{"formula": "Ni2Rh", "sg": "P-3m1, trigonal", "xc": "PBE", "DOS near E_F (about ±0.2 eV) [states/eV per atom]": 1.590, "average band velocity magnitude at E_F [10⁵ m/s]": 2.749, "spin polarization near the Fermi level [%]": -49.28, "maximum local spin moment [μ_B]": 0.765}
{"formula": "ordered ZrPCl0.5Br0.5", "case": "two-dimensional crystal, under an in-plane biaxial strain of -1%", "xc": "optB88-vdW", "remark": "doubtful", "work function Φ [eV]": 4.20}